Computed values

Within r2SCAN+rVV10, Cs3NiO4 [I-42m] is found to have a crystallographic density Dx of 4.64 g/cm³ and an E_coh per atom of 3.49 eV/atom.

Within PBE, Sc3Ni2Al3 [P-62m] is found to have a crystallographic density Dx of 4.00 g/cm³, an energy relative to competing phases of 71 meV/atom, an E_coh per atom of 4.55 eV/atom and a density of states at the Fermi energy of 0.67 per eV per atom.

Within r2SCAN+rVV10, RbPbCl3 [Pnma] is found to have a crystallographic density Dx of 4.50 g/cm³, an energy relative to competing phases of 46 meV/atom and an E_coh per atom of 3.35 eV/atom.

ErOsSi [Pnma] was studied in PBE, where its crystallographic density Dx equals 12.04 g/cm³, its energy relative to competing phases equals -6 meV/atom and its density of states at the Fermi energy equals 0.87 per eV per atom.

Within r²SCAN, LaPd3Si2 [Imma] is found to have a crystallographic density Dx of 8.17 g/cm³, an energy relative to competing phases of 74 meV/atom, an E_coh per atom of 5.09 eV/atom and a density of states at the Fermi energy of 0.48 per eV per atom.

Within r²SCAN, TcMnAs [Pnma] is found to have a crystallographic density Dx of 8.16 g/cm³, an E_coh per atom of 4.36 eV/atom and a density of states at the Fermi energy of 0.372 per eV per atom.

Within r²SCAN, GdMgAlTe4 [I222] is found to have a crystallographic density Dx of 5.31 g/cm³, an energy relative to competing phases of 128 meV/atom and an E_coh per atom of 3.60 eV/atom.

RbLu2ScO5 [P3m1] was studied in r2SCAN+rVV10, where its crystallographic density Dx equals 7.16 g/cm³, its energy relative to competing phases equals 59 meV/atom and its E_coh per atom equals 6.62 eV/atom.

Within r2SCAN+D4, CdI2-type GeI2 (without spin polarization) is found to have a crystallographic density Dx of 4.99 g/cm³.

Within r2SCAN+rVV10, Co2RhCl6 [Pnnm] is found to have a crystallographic density Dx of 4.07 g/cm³, an energy relative to competing phases of 89 meV/atom and an E_coh per atom of 3.54 eV/atom.

K2Pt3Sb [P-1] was studied in r2SCAN+rVV10, where its crystallographic density Dx equals 8.68 g/cm³, its E_coh per atom equals 4.22 eV/atom and its density of states at the Fermi energy equals 0.275 per eV per atom.

Bi2O2Te [I4/mmm] was studied in r2SCAN+D4, where its crystallographic density Dx equals 9.54 g/cm³ and its energy relative to competing phases equals -20 meV/atom.

C3H4SeS [P-1] was studied in PBE+D3, where its crystallographic density Dx equals 2.07 g/cm³.

Within PBE, K2IrAs2 [Amm2] is found to have a crystallographic density Dx of 4.97 g/cm³, an energy relative to competing phases of 122 meV/atom, an E_coh per atom of 3.31 eV/atom and a density of states at the Fermi energy of 0.59 per eV per atom.

Within r²SCAN, CsAlH2 [Cmcm] is found to have a crystallographic density Dx of 2.82 g/cm³, an energy relative to competing phases of 3 meV/atom and an E_coh per atom of 2.50 eV/atom.

Within r2SCAN+U, MgFeCrO4 [Imma] is found to have a crystallographic density Dx of 4.39 g/cm³ and an energy relative to competing phases of 21 meV/atom.

Within r²SCAN, Li4GaSbO6 [C2] is found to have a crystallographic density Dx of 4.76 g/cm³, an energy relative to competing phases of -6 meV/atom and an E_coh per atom of 4.49 eV/atom.

Within r2SCAN+rVV10, CsK3Te [Pm-3m] is found to have a crystallographic density Dx of 1.91 g/cm³, an energy relative to competing phases of 188 meV/atom, an E_coh per atom of 1.78 eV/atom and a density of states at the Fermi energy of 0.30 per eV per atom.

Within r2SCAN+rVV10, Tl6SI4 [P4/mnc] is found to have a crystallographic density Dx of 7.31 g/cm³, an energy relative to competing phases of -11 meV/atom and an E_coh per atom of 2.74 eV/atom.

Within PBE, Sc4Ni5Ga3 [Pm] is found to have a crystallographic density Dx of 6.09 g/cm³, an energy relative to competing phases of 38 meV/atom, an E_coh per atom of 4.60 eV/atom and a density of states at the Fermi energy of 0.66 per eV per atom.

Within r2SCAN+rVV10, Ga2SeS2 [R3m] is found to have a crystallographic density Dx of 4.43 g/cm³, an energy relative to competing phases of 67 meV/atom and an E_coh per atom of 3.69 eV/atom.

MnHf2O6 [P42/mnm] was studied in PBE, where its crystallographic density Dx equals 8.02 g/cm³, its energy relative to competing phases equals 82 meV/atom and its E_coh per atom equals 6.73 eV/atom.

Within r²SCAN, Li2BaSrBi2 [P-3m1] is found to have a crystallographic density Dx of 5.77 g/cm³, an energy relative to competing phases of 2 meV/atom and an E_coh per atom of 2.94 eV/atom.

Within PBE, LiBeN [Pnma] is found to have a crystallographic density Dx of 2.47 g/cm³ and an E_coh per atom of 4.33 eV/atom.

Sr2Co2O5 [Amm2] was studied in r2SCAN+U, where its crystallographic density Dx equals 5.13 g/cm³ and its energy relative to competing phases equals 19 meV/atom.

TiCrBe2 [P4/mmm] (without spin polarization) was studied in r²SCAN, where its crystallographic density Dx equals 4.43 g/cm³, its E_coh per atom equals 3.88 eV/atom and its density of states at the Fermi energy equals 0.47 per eV per atom.

Ba2Cd(CN)6 [P-3m1] was studied in r²SCAN, where its crystallographic density Dx equals 3.12 g/cm³, its energy relative to competing phases equals 404 meV/atom and its E_coh per atom equals 5.41 eV/atom.

Within r²SCAN, ZrTaRu2 [Fm-3m] is found to have a crystallographic density Dx of 11.98 g/cm³, an energy relative to competing phases of 57 meV/atom, an E_coh per atom of 7.08 eV/atom and a density of states at the Fermi energy of 0.74 per eV per atom.

Within r²SCAN, CsCl-type LaZn [Pm-3m] is found to have a crystallographic density Dx of 6.42 g/cm³, an energy relative to competing phases of -8 meV/atom, an E_coh per atom of 3.03 eV/atom and a density of states at the Fermi energy of 0.98 per eV per atom.

Within r²SCAN, PdCuSn [P63/mmc] is found to have a crystallographic density Dx of 10.04 g/cm³, an energy relative to competing phases of 151 meV/atom, an E_coh per atom of 3.94 eV/atom and a density of states at the Fermi energy of 0.32 per eV per atom.

SrTiGeO5 [C2/c] was studied in r²SCAN, where its crystallographic density Dx equals 4.69 g/cm³, its energy relative to competing phases equals -19 meV/atom and its E_coh per atom equals 5.93 eV/atom.

UPtAs [Cc] was studied in r²SCAN, where its crystallographic density Dx equals 13.17 g/cm³, its energy relative to competing phases equals 38 meV/atom, its E_coh per atom equals 5.65 eV/atom and its density of states at the Fermi energy equals 0.72 per eV per atom.